Computed values

bare α-quartz SiO₂(0001), closed by siloxane bridges, band of the Si-N stretch of N bonded to two C and Si (mixed with the symmetric N-C stretch of CH3 bonded to N; motion of the slab's own bonds; one mode per cell) at the reacting site after the step SiMe3(NMe2) → SiMe3* + NMe2*, cell area 1.4 nm² by r2SCAN+rVV10 (remark: not checked against measurements; the product may have lower forms; less sure, as it couples to atoms that were held) → infrared intensity (per cell, field normal to the surface) 32 km/mol